Calculations on Ir4LaCaAs4 [P4/mmm] ((001) plane strained biaxially by +1.5%) with HSE06 yield a mean density of states in a window of roughly ±0.2 eV centred on EF of 0.325 states/eV per atom.